DFT results

## Sc4Co2NiZn (R-3m)
LDA results
DOS near E$_F$ (about ±0.2 eV): 0.718 states/eV per atom

## β-Sn (I41/amd), +6.75% shear strain between [110] and [001]
PBEsol results
DOS near E$_F$ (about ±0.2 eV): 0.480 states/eV per atom
Fermi velocity averaged over the Fermi surface: 12.53 10⁵ m/s
E$_{strain}$: 8.022 meV/atom
shear stress: 1.422 GPa

## LaRh$_2$O$_6$ (P-31m, #162), +2.4% (10-10) biaxial strain
r2SCAN results
DOS near E$_F$ (about ±0.2 eV): 0.281 states/eV per atom
spin polarization around the Fermi energy: -86.08 %
highest spin magnetic moment among all atomic sites: 0.815 μB
E$_{strain}$: 7.954 meV/atom
⟨σ$_∥$⟩ (tension positive): 4.212 GPa

## Ir3Ni (P4/mmm)
vdW-DF-cx results
DOS near E$_F$ (about ±0.2 eV): 1.142 states/eV per atom
Fermi velocity averaged over the Fermi surface: 4.045 10⁵ m/s

## WB4 (Immm), +2.25% shear strain between [100] and [010]
r2SCAN results
DOS near E$_F$ (about ±0.2 eV): 0.078 states/eV per atom
E$_{strain}$: 4.209 meV/atom
shear stress: 7.018 GPa

## Fe$_3$Co$_4$Ge (P4/mmm, #123)
LDA (VWN) results
DOS near E$_F$ (about ±0.2 eV): 0.914 states/eV per atom
spin polarization around the Fermi energy: -57.05 %
highest spin magnetic moment among all atomic sites: 2.714 μB

## In2Li2SrP2 (R-3m), on the lattice of Na2Li2SrP2
rSCAN results
DOS near E$_F$ (about ±0.2 eV): 0.343 states/eV per atom

## ClI (P2$_1$/c, #14)
rev-vdW-DF2 results
DOS near E$_F$ (about ±0.2 eV): 0.549 states/eV per atom

## PuSe2 (P4/nmm), +0.5% biaxial strain in the (001) plane
PBEsol+SOC results
DOS near E$_F$ (about ±0.2 eV): 1.989 states/eV per atom
highest spin magnetic moment among all atomic sites: 4.654 μB
highest atom-resolved orbital moment m$_L$ in absolute value: 2.484 μB

## CoRhPt$_4$ (Cmmm, #65)
AM05 results
DOS near E$_F$ (about ±0.2 eV): 1.246 states/eV per atom
spin polarization around the Fermi energy: -17.89 %
highest spin magnetic moment among all atomic sites: 1.968 μB

## YZnIn (Imm2, #44)
PBEsol results
DOS near E$_F$ (about ±0.2 eV): 0.534 states/eV per atom

## Cu2Ge2SSe3 (Cmmm)
r2SCAN results
DOS near E$_F$ (about ±0.2 eV): 0.495 states/eV per atom